Calculated properties

Rh4NiZn (010) [C2/m], 3.9 Å film by DFT-LDA => spin polarization ratio near the Fermi energy -11.98 %, largest on-site spin moment 0.392 Bohr magnetons
CsYbCoS3 [Cmcm] by HISS => largest on-site spin moment 2.339 Bohr magnetons
Ta2Mo9 (100) [P-1], 15.5 Å film by r²SCAN+SOC => WF 4.06 eV
Y2Rh4AlGe3 [P-4m2], point defect Au(Rh) (site 1 of 3), 12.5% Au by LAK => average DOS within approximately ±0.4 eV of the Fermi level 0.566 states/eV per atom
Ir8Cu [I4/mmm], (100) surface, 12.1 Å film by PET-MAD-S 1.6 (machine-learned potential) => surface energy σ 2.87 J/m^2
Ca2Rh6B (111) [Fm-3m], 14.0 Å film by BEEF-vdW => WF 4.13 eV
ordered Cd0.4Zn0.6Te [Cm], point defect v(Te)^{0} (site 5 of 5), 30-atom cell, from the pure elements by DFT (PBEsol) => formation enthalpy 2.35 eV
MgNi6Ga8 [R-3], point defect Ni(Ga)^{0} (11-fold site), 30-atom cell, from the pure elements by DFT (PBEsol) => formation enthalpy 1.18 eV